First-principles data

tetragonal Ag2CuAl (P4mm, no. 99) | HSE06 | calculated band gap: 0.00 eV
Cs2PbCl6 (P-3m1), (10-10) surface, 18.9 Å film | HSE06 | electron affinity: 4.55 eV
tetragonal Ca6ZnAl (I4/mmm, no. 139), (100) facet, 10.5 Å thick layer | HSE06 | work function: 2.97 eV
HfZrS2Se2, sheet | mBEEF | ionization potential: 6.52 eV
tetragonal Nb14MoRh (P4/mmm, no. 123), niobium-site tantalum (site 1 of 5), sublattice concentration 1/28 | r2SCAN+SOC (remark: doubtful: it includes the strain energy of another functional's geometry) | substitution energy: -0.05 eV
ZrPdAl5 (P4/mmm), Zn substituting for Al (11-fold site), 1 in 20 | MACE-MPA-0 (machine-learned potential) | substitution energy: 0.04 eV
monoclinic Ti5Nb3CN7 (Cm, no. 8), niobium-site tantalum (site 2 of 2), sublattice concentration 1/6 | r2SCAN+SOC (remark: doubtful: it includes the strain energy of another functional's geometry) | substitution energy: 0.03 eV
orthorhombic SrTiSi2O7 (Cmcm, no. 63), silicon-site iron, sublattice concentration 1/8 | DD-RSH-CAM (remark: doubtful) | calculated widest gap near the Fermi level: 4.259 eV
monoclinic Ti8ZnSb2 (C2/m, no. 12), (100) facet, 13.5 Å thick layer | r2SCAN+rVV10 | surface energy: 1.58 J/m2
TiAl3-type VPt3, vanadium-site silicon, sublattice concentration 1/8 | PBEsol+DMFT | largest lasting moment of a d shell in the paramagnet: 0.646 μB | largest instantaneous moment of a d shell: 1.975 μB
trigonal NbTi2Si2C5 (P3m1, no. 156), silicon-site gallium (site 1 of 2), sublattice concentration 1/8 | r2SCAN | substitution energy: 0.68 eV
KLuW2O8 (C2/c), neutral Lu vacancy, 48-atom cell | PBEsol | net spin moment of the cell: 3 μB | largest spin moment on one atom: 0.531 μB
Nb3WAl2C2 (P3m1) | HSE06 | density of states within about 0.4 eV of the Fermi level: 0.296 states/eV per atom
tetragonal Sr2Zn4AlSn3 (P-4m2, no. 115), strontium-site lanthanum, sublattice concentration 1/8 | SG4 (remark: doubtful) | density of states within about 0.4 eV of the Fermi level: 0.248 states/eV per atom
monoclinic Al2NP (Cm, no. 8), (010) facet, 8.7 Å thick layer | LDA | ionization potential: 5.45 eV
Zr2CuSi4 (Cmcm), (001) surface, 3.7 Å film | r2SCAN | mean distance to the nearest neighbour: 2.420 Å | distance between the film's outermost nuclei: 2.716 Å | shortest distance between two atoms: 2.244 Å
triclinic Pb2SnSeTe2 (P1, no. 1), neutral selenium vacancy (next to 3 Pb and 3 Sn), vs. pure elements, 24 atoms/cell | PET-MAD-S 1.6 (machine-learned potential) | formation energy: 2.35 eV
hexagonal MoAl5 (P6_322, no. 182) | AM05 | density of states within about 0.4 eV of the Fermi level: 0.203 states/eV per atom
PbZrF6 (Cmme), (110) surface, 15.6 Å film | PET-OMat-S (machine-learned potential) | surface energy: 0.26 J/m2
tetragonal Zr2Cu2GeSiP2 (P-4m2, no. 115), neutral germanium-on-silicon antisite defect, vs. pure elements, 32 atoms/cell | r2SCAN | formation energy: 0.10 eV
Si2GeSn (P1) | PBEsol | lattice constant a: 4.072 Å | lattice constant b: 6.681 Å | lattice constant c: 7.614 Å
trigonal CoAl (P3m1, no. 156) | BLYP | density of states within about 0.4 eV of the Fermi level: 0.847 states/eV per atom | spin polarisation near the Fermi level: -32.84 % | largest spin moment on one atom: 1.693 μB
tetragonal TiVC (I-4m2, no. 119) | HSE06 | calculated band gap: 0.00 eV
orthorhombic RhPt2B (Pmmn, no. 59), neutral platinum-on-rhodium antisite defect, cell size N_atoms = 32 | r2SCAN+SOC | density of states within about 0.4 eV of the Fermi level: 0.614 states/eV per atom
CaSc4Pd5, (110) film, about 9 Å thick (on the ordered crystal's own axes) | HSE12s | density of states within about 0.2 eV of the Fermi level: 0.521 states/eV per atom
cubic SrAgBi (F-43m, no. 216), (110) facet, 12.5 Å thick layer | PET-MAD-S 1.6 (machine-learned potential) | surface energy: 0.59 J/m2
orthorhombic K2AgVS4 (Fddd, no. 70) | LDA | calculated smallest direct gap: 1.406 eV
monoclinic Sn3Ge5Si4 (Cm, no. 8), neutral tin-on-silicon antisite defect (next to 1 Ge and 3 Sn), vs. pure elements, 36 atoms/cell | HSE06 (remark: doubtful: it includes the strain energy of another functional's geometry) | formation energy: 0.39 eV
triclinic CdHg5Te6 (P1, no. 1), mercury-site zinc (site 3 of 5), sublattice concentration 1/10 | r2SCAN | substitution energy: -0.63 eV
trigonal Sr3RuFe2O9 (P-3m1, no. 164) | SOGGA | density of states within about 0.4 eV of the Fermi level: 0.417 states/eV per atom | spin polarisation near the Fermi level: 22.30 % | largest spin moment on one atom: 3.007 μB
hexagonal Ta4SnC2As (P-6m2, no. 187), tantalum-site hafnium (site 1 of 2), sublattice concentration 1/16 | r2SCAN+SOC | density of states within about 0.4 eV of the Fermi level: 0.372 states/eV per atom
monoclinic Li2YBiTe4 (P2/m, no. 10) | WC | calculated widest gap near the Fermi level: 1.242 eV | calculated gap between filled and empty levels: 1.242 eV